LaNiF7 [No. 4] was studied in r2SCAN meta-GGA, where its heat of formation equals -2.93 eV atom⁻¹.